{"compound": "TiSiC2", "space_group": "P3m1", "system": "neutral C-on-Si antisite, 36-atom cell, from the pure elements", "method": "RPBE", "remark": "doubtful: it includes the strain energy of another functional's geometry", "defect formation energy [eV]": 4.15}
{"compound": "Ge3Si3N8", "space_group": "R-3m", "system": "neutral Ge vacancy (6-fold site), 28-atom cell, from the pure elements", "method": "PET-OMat-S (machine-learned potential)", "defect formation energy [eV]": 6.89}
{"compound": "potassium tetrachloropalladate (K2PdCl4)", "space_group": "P4/mmm, #123", "system": "neutral potassium vacancy defect, 28-atom host supercell, chemical potentials taken from the elemental phases", "method": "PBEsol", "defect formation energy [eV]": 4.53}
{"compound": "Sc5InAlN7", "space_group": "Cm, #8", "system": "neutral scandium vacancy defect (site 4 of 5), 28-atom host supercell, chemical potentials taken from the elemental phases", "method": "PBEsol", "defect formation energy [eV]": 9.39}
{"compound": "TaMo", "space_group": "R-3m", "system": "neutral Mo-on-Ta antisite (next to 2 Mo and 6 Ta), 32-atom cell, Ta-rich", "method": "r2SCAN+rVV10", "remark": "doubtful: it includes the strain energy of another functional's geometry", "defect formation energy [eV]": -0.21}
{"compound": "YSc2InN4", "space_group": "R3m", "system": "neutral Sc-on-Y antisite, 32-atom cell, from the pure elements", "method": "PET-OMat-S (machine-learned potential)", "defect formation energy [eV]": -0.35}
{"compound": "ordered GaP0.5As0.5", "space_group": "Cm, #8", "system": "neutral copper interstitial, 36-atom supercell under -0.75% (11-20) biaxial strain ({110} of the parent cubic lattice), pure-element chemical potentials", "method": "MACE-MPA-0 (machine-learned potential)", "defect formation energy [eV]": 1.59}
{"compound": "B20 RhSi", "space_group": "P213", "system": "neutral Rh vacancy, 32-atom cell, Si-rich", "method": "PET-OMat-S (machine-learned potential)", "defect formation energy [eV]": 0.19}
{"compound": "iridium oxide (IrO2)", "space_group": "Cmmm, #65", "system": "neutral iridium vacancy defect (site 2 of 2), (110) biaxial strain ε = +1%, 24-atom cell, O-rich limit", "method": "MACE-MPA-0 (machine-learned potential)", "defect formation energy [eV]": -0.12}
{"compound": "Fe2Co3Ni3", "space_group": "P-4m2, #115", "system": "neutral hydrogen interstitial, 32-atom host supercell, chemical potentials taken from the elemental phases", "method": "MACE-MPA-0 (machine-learned potential)", "defect formation energy [eV]": 0.07}
{"compound": "Na2MgSiO4", "space_group": "Pc, #7", "system": "neutral magnesium self-interstitial, 32-atom host supercell, chemical potentials taken from the elemental phases", "method": "MACE-MPA-0 (machine-learned potential)", "defect formation energy [eV]": 2.09}
{"compound": "layered alpha-lithium aluminum oxide", "system": "neutral oxygen vacancy defect, 28-atom host supercell, chemical potentials taken from the elemental phases", "method": "MACE-MPA-0 (machine-learned potential)", "defect formation energy [eV]": 8.03}
{"compound": "Al6PAs5", "space_group": "Cm, #8", "system": "neutral arsenic vacancy defect (site 1 of 5), 24-atom host supercell, chemical potentials taken from the elemental phases", "method": "PBE", "defect formation energy [eV]": 3.84}
{"compound": "ordered In0.5Ga0.5P", "space_group": "Pmn21, #31", "system": "neutral antisite phosphorus on the indium sublattice, -2.25% biaxial (001) strain, 32-atom supercell, elemental reference states", "method": "PBE", "defect formation energy [eV]": 2.01}
{"compound": "HfSnGe2O8", "space_group": "C2, #5", "system": "neutral hydrogen interstitial, 24-atom host supercell, chemical potentials taken from the elemental phases", "method": "PBE", "remark": "doubtful: it includes the strain energy of another functional's geometry", "defect formation energy [eV]": 1.74}
{"compound": "ordered Hf0.25Zr0.75O2", "space_group": "Amm2, #38", "system": "neutral oxygen vacancy defect (site 4 of 6), 24-atom host supercell, chemical potentials taken from the elemental phases", "method": "MACE-MPA-0 (machine-learned potential)", "defect formation energy [eV]": 6.02}